Computed values

| Crystal | Space group | System | Functional | Remark | Result |
|---|---|---|---|---|---|
| Pt2CoAl3 | P4/mmm | - | vdW-DF3-opt1 | without LO-TO splitting | highest optical phonon frequency at Γ 345 cm-1 |
| HfZrMo2Ge2 | I4mm | - | DFT (PBEsol) | - | density of states within about 0.2 eV of the Fermi energy 0.556 states/eV per atom; modulus of rigidity (Hill average) 47.27 GPa; VRH Young's modulus 130.0 GPa; second-order elastic constant C11 186.7 GPa; second-order elastic constant C12 175.9 GPa; second-order elastic constant C13 134.0 GPa |
| Ti6MoW3Al2 | I4mm | - | r2SCAN meta-GGA | - | density of states within about 0.4 eV of the Fermi energy 0.940 states/eV per atom; highest Γ-point phonon frequency of the simulation cell 339.5 cm-1; alloy formation enthalpy from the P4/mmm parent compounds Ti3Mo2Al and Ti3W2Al -0.093 meV/atom |
| LaLuS2 | R3m | - | LDA (VWN) | doubtful | mean Fermi velocity ⟨vF⟩ 3.701 10⁵ m/s |
| HfIrGe2 | P4/nmm | - | HSE06 hybrid DFT | - | enthalpy of formation -0.62 eV atom⁻¹ |
| Cs3K3TeS2Se3 | R3 | - | HSE06 hybrid DFT | - | highest Γ-point phonon frequency of the simulation cell 379.7 cm-1 |
| ordered Sr0.5Ca0.5I2 | P2/m | under biaxial strain of -1% in the (100) plane | rVV10 | - | V/N 42.0 Å³/atom |
| RbYF4 | P4/mmm | - | HSE06 hybrid DFT | - | theoretical energy gap 8.12 eV |